Simulation summary

We ran r2SCAN meta-GGA on La3Zn2Ge4 [C2/m] and found that its elastic constant (C44) is 39.6 GPa, its elastic constant (C55) is 34.9 GPa, its elastic constant (C66) is 61.2 GPa, its elastic constant (C15) is 2.4 GPa, its elastic constant (C25) is -3.3 GPa and its elastic constant (C35) is -6.0 GPa.

We ran r2SCAN meta-GGA on SrPd2SbAs [P4/nmm] and found that its unscreened plasma energy of free electrons is 4.15 eV, its least unscreened plasma energy over polarisations is 2.42 eV, its lowest plasmon is 14.06 eV, its plasmonic quality −ε1/ε2 at 633 nm is 0.91, its sunlight absorbed by an opaque piece is 38 % and its daylight through a 10 nm film is 52 %.

When CrFe14Si [Cmmm] is calculated with r2SCAN meta-GGA, the resistivity times mean free path along worst axis is 16.0 ×10⁻¹⁶ Ω m² and the spin polarisation of current is 59 %.

When ordered Hf0.25Zr0.75O2 [P1] is calculated with r2SCAN shifted to the HSE06 gap, the refractive index at 589 nm (along c) is 2.15, the refractive index at 589 nm (along b) is 2.16 and the refractive index at 589 nm (at 3° from a) is 2.21.

We ran r2SCAN meta-GGA on Cu2RhSn [P4/mmm] and found that its width of hyperbolic range is 0.00 eV and its mean interband ε2 from 800 to 2500 nm is 23.

We ran r2SCAN meta-GGA on MgRuIrSi [F-43m] and found that its wavelength (dip in reflectance) is 680 nm and its reflectance (dip in reflectance) is 26 %.

We ran r2SCAN meta-GGA on MgNiZn2 [I4/mmm] and found that its mean Bader charge (Mg) is 1.58 e, its mean Bader charge (Ni) is -0.84 e and its mean Bader charge (Zn) is -0.37 e.

We ran r2SCAN meta-GGA on CaGa3Al [I4mm] and found that its volume is 20.2 Å³ per atom.

When Na3NdTb2Se6 [C2/m] is calculated with r2SCAN+rVV10 shifted to the HSE06 gap, the refractive index at 589 nm (perpendicular to the ab plane) is 2.42, the refractive index at 589 nm (along b) is 2.61 and the refractive index at 589 nm (along a) is 2.61.

We ran HSE06 hybrid DFT on AgCuRuO4 [Imma] and found that its calculated band gap is 0.63 eV.

When C10H10N5O6V [P-1] is calculated with r2SCAN+rVV10, the mean electron mass is 12.00 electron masses.

We ran r2SCAN meta-GGA on Ti3TaZn2 [Pmmm] and found that its calculated band gap with spin-orbit coupling is 0.00 eV.

We ran r2SCAN+U on Sr6YCr(BO3)6 [R-3] and found that its mean electron mass is 10.00 electron masses.

When Mg2CoIn [Cmcm] is calculated with r2SCAN meta-GGA, the energy of formation is 0.06 eV per atom.

We ran r2SCAN meta-GGA on Ti4NbCo5 [P4/mmm] and found that its magnetisation is 0.47 T and its spin polarisation at Fermi level is 63 %.

When MgFeGe2O6 [P21/c] is calculated with r2SCAN+U, the calculated least direct gap is 1.39 eV.